First-principles data

gas-phase dissociation Zn(CH2SiMe3)Cl → Zn(CH2SiMe3) + Cl | PBE0-D3(BJ)//ωB97X-D3(BJ) (remark: not checked against measurements) | bond dissociation energy D_0: 4.61 eV
3C-gallium monophosphide, O on the P site, charge 0, spin 1/2, about C3v symmetry, nucleus: P with 4 Ga at 2.36 Å, 5.95 Å from the atom with the most spin, mean of 3 alike | hybrid DFT (HSE06) (remark: the isotropic part lacks core polarization) | ³¹P A-tensor principal component of least magnitude: 46.4 MHz | median-magnitude eigenvalue of A(³¹P): 47.3 MHz | ³¹P HFC Azz (principal value of largest magnitude): 61.8 MHz
aqueous [Ga(SO3)(H2O)5]⁺, octahedral, singlet, ligand bound by 1 O; ligand, in any protonation state: sulfite | B3LYP-D4/C-PCM with 12 explicit outer waters | average Ga–O bond distance to the ligand: 1.970 Å | mean Ga–O(H2O) bond length: 2.010 Å | number of solute–outer water hydrogen bonds with the solute as donor: 8 | number of H-bonds accepted by the solute from the outer waters: 4
GaN (wurtzite), In content 8.33% of cation sites, (0001) film at +1% biaxial strain, one quasi-random Ga44In4N48 cell | r2SCAN+rVV10 | volume per cation: 23.58 Å^3 | lattice constant ratio (c/a): 1.603 | average internal parameter u: 0.3796 | mean in-plane stress (tensile positive): 4.1 GPa
Al(N(CH3)2)3* + Ti(CH3)Cl3* → Al(N(CH3)2)3Cl* + Ti(CH3)Cl2* on the Al-terminated γ-TiAl(110) surface | r2SCAN+rVV10//rev-vdW-DF2 (remark: this method puts whole depositions too far uphill; the energy of spin polarization is rev-vdW-DF2's; the slab's lower magnetic state isn't used) | ΔE_rxn (species adsorbed separately): 0.42 eV
gas-phase ion-pair formation e⁻ + BMe2(NCO) → BMe2⁺ + NCO⁻ + e⁻ | ωB97M-V//ωB97X-D3(BJ) (remark: not checked against measurements) | thermochemical threshold Eth(0 K): 8.28 eV
tetragonal HfO2 (P42/nmc), clamped to the polar phase's (101) plane at +1% biaxial strain, in its own lowest orientation | DFT (r2SCAN) (remark: not checked against measurements) | average high-frequency dielectric constant ε∞: 4.73
perovskite SrTiO3 with 1 Hf for Ti in 4 formula units, (001) film clamped to the lattice of SrVO3, space group P4, pseudocubic axes a ≤ b | DFT-PBEsol (remark: not checked against measurements; for one orientation of the dopants; the cell is polar, so this may be a frozen ferroelectric's response; omits the quantum motion that keeps real SrTiO3 non-polar; includes local shifts around the defects) | ionic contribution to the polarization based on formal charges: 14.4 μC cm⁻²
gaseous HfH(NMe2)⁺, doublet, cation of: (dimethylamido)hydridohafnium | ωB97X-D3(BJ) | net Hirshfeld charge on the Hf atom: 1.00 e | q_Hirshfeld(terminal H on central Hf): -0.12 e | Hirshfeld charge on the NMe2 ligand: 0.13 e | Hirshfeld spin population on the Hf atom: 0.96 | Hirshfeld spin population ρ_spin of the single-atom H substituent on the central Hf: 0.02 | Hirshfeld ρ_spin(NMe₂): 0.03
decomposition of surface-bound BH2OC(CH3)(CHC(CH3)(O)) to adsorbed acetylacetonate and adsorbed BH2 on iridium (211), acac: acetylacetonate | RPBE//rev-vdW-DF2 (remark: not checked against measurements; a bond is so stretched that an adsorbate may be little more than its pieces) | ΔE_rxn (species adsorbed separately): -0.22 eV
gaseous TiCp(OH)2, name: (cyclopentadienyl)dihydroxotitanium | ωB97M-V//ωB97X-D3(BJ) | Ti 3d contribution to the orbital from which the electron is removed in vertical ionisation: 84 % | Ti 4s contribution to the orbital from which the electron is removed in vertical ionisation: 8 % | weight of the vertical-ionisation hole orbital outside the span of the occupied free-atom shells: 5 % | root-mean-square (RMS) radius of the orbital from which the electron is removed in vertical ionization: 1.2 Å
the gas-phase dissociative ionization e⁻ + InCl2(SMe) → InCl(SMe) + Cl⁺ + 2 e⁻ | ωB97M-V//ωB97X-D3(BJ) (remark: not checked against measurements) | thermochemical threshold Eth(0 K): 16.80 eV
beta-gallia (C2/m), Co on the Ga site, charge -1, spin 3/2, on the Ga site with 6 O at a mean 2.00 Å, about Cs symmetry, nucleus: O with 2 Ga at 1.81 Å and 1 Co at 2.00 Å, 2.0 Å from the atom with the most spin | r2SCAN on HSE06 geometries (remark: in a test radical the isotropic part was over 25% off the all-electron value) | ¹⁷O Fermi contact term: -20.6 MHz | electron–nuclear dipolar coupling constant T for ¹⁷O (A∥ = A_iso + 2T): -1.72 MHz
clean Cu(111) surface, reaction Hf(NMe2)4 → C8H23HfN4* + H* (by C-H scission; Hf(NMe2)4 = tetrakis(dimethylamido)hafnium) at a full inhibitor layer of 1-hexyne (bound by BuCCH → C6H9* + ½ H2; 6.1 per nm²), less one molecule per cell,, 1.48 nm² cell, gas at 10 Pa | transition-state theory on optB88-vdW//r2SCAN+rVV10 (remark: not checked against measurements; a surface atom is drawn up, over an unknown barrier; from a constrained structure, not a true saddle; the final products' energy is unknown; with estimated vibrations) | base-10 logarithm of the per-site net rate in s⁻¹ at 150 °C, assuming no competing reactions: -39.1 | base-10 logarithm of the per-site net rate in s⁻¹ at 250 °C, assuming no competing reactions: -32.7 | base-10 logarithm of the per-site net rate in s⁻¹ at 350 °C, assuming no competing reactions: -28.3
gas-phase dissociative electron attachment e⁻ + SiHEt2 → SiEt2 + H⁻ | B2GP-PLYP-D3(BJ)//ωB97X-D3(BJ) (remark: not checked against measurements) | thermochemical threshold Eth(0 K): 2.29 eV
perovskite-phase BaSnO3, (111) film at 0% biaxial strain, space group R-3c, pseudocubic axes a ≤ b ≤ c, single domain at 0 K and fixed strain | DFT-PBEsol (remark: not checked against measurements; its symmetry isn't settled; the gap is narrow, which makes responses unsure) | large-signal εr (E ⊥ film plane, ±1 MV/cm): 22.2 | electric-field-induced polarisation normal to the film plane at 1 MV/cm: 1.88 μC cm⁻² | volumetric energy storage density (ESD) at 1 MV/cm applied across the film thickness: 0.94 J/cm³
alpha-quartz silicon(IV) oxide, vacancy on the Si sublattice, charge -3, spin 1/2, about C1 symmetry, nucleus: Si with 4 O at 1.61 to 1.64 Å, 1.61 Å from the atom with the most spin | PBEsol on HSE06 geometries (remark: HSE06, which gave the structure, may spread the hole too far; the isotropic part lacks core polarization) | isotropic HFCC of ²⁹Si: 32.0 MHz | axial component b of the ²⁹Si hyperfine tensor (A∥ = a + 2b): -1.83 MHz
orthorhombic (Pca2_1) HfO2(001) ferroelectric capacitor with N-terminated TaN(111) electrodes at zero bias, 8 cation planes thick, rock-salt TaN strained to fit the film, abrupt single-domain model, polarization counted from cubic fluorite, planes counted from the interface that the polarization points away from | r2SCAN+rVV10 (remark: not checked against measurements; an electrode reconstructed) | PDOS of cation plane 7 at the Fermi level: 0.0023 per eV per cation | PDOS of cation plane 8 at the Fermi level: 0.030 per eV per cation
aqueous conversion of [TiO(H2O)5]²⁺ (octahedral, singlet) to [Ti(OH)2(H2O)4]²⁺ (octahedral, singlet), balanced by liquid water | r2SCAN-D4/SMD//B3LYP-D4 with no outer waters (remark: not checked against measurements) | ΔG°(25 °C): -2.2 kJ/mol
adlayer of tmeda on Ni(111), 0.85 nm² cell, tmeda: tetramethylethylenediamine | r2SCAN+rVV10//rev-vdW-DF2 (remark: not checked against measurements) | mean energy of adsorption per adsorbed species at 1.2 nm⁻² (more negative = stronger binding, zero = unbound): -1.92 eV | mean energy of adsorption per adsorbed species at 2.4 nm⁻² (more negative = stronger binding, zero = unbound): -1.27 eV
gaseous PtO2, name: platinum dioxide | CCSD(T)//ωB97X-D3(BJ) (remark: a large triples correction) | adiabatic ionization potential: 12.08 eV
monoclinic ZrO2 (P21/c), Fe on Zr's site | hybrid DFT (HSE06) (remark: less sure for a partly filled d or f shell; the host's gap may be too narrow; this method missed its lab check) | (+2/0) level relative to the valence band maximum: 0.63 eV | (+2/0) level's depth below the conduction band minimum: 4.64 eV | acceptor ionization energy (0/-1): 0.76 eV | (0/-1) level's depth below the conduction band minimum: 4.51 eV | (-1/-2) level relative to the valence band maximum: 3.46 eV | (-1/-2) level's depth below the conduction band minimum: 1.81 eV
amorphous In-Ga-Zn oxide (In:Ga:Zn = 1:3:6), O atom (bonded to 1 Ga and 3 Zn; to 1 Ga and 2 Zn without the defect; 2.63 Å from the defect) at interstitial H (charge -1; as H on metal; nearest metals Zn at 1.6 Å, Zn at 1.7 Å, Ga at 2.3 Å, Zn at 2.8 Å and In at 3.1 Å) | DFT (r2SCAN) (remark: such values missed their lab check; a learned potential made the glass; usually not the lowest form at this charge) | electric quadrupole coupling constant C_Q of the O-17 nucleus: 4.34 MHz | quadrupole asymmetry parameter η: 0.84
cleavage of the Si–H bond in SiH(SiH3)2-H (Si cluster model) by aqueous OH⁻, 4 further explicit waters, etchant at 1 mol/L, associative path | ωB97M-V/C-PCM//B3LYP-D4 (remark: this method missed its lab check) | Gibbs energy of activation at 25 °C taken as the largest increase from the reactants or any preceding minimum: 69.0 kJ/mol | log10 of the Eyring rate constant per bond (s⁻¹) at 25 °C and 1 M etchant: 0.7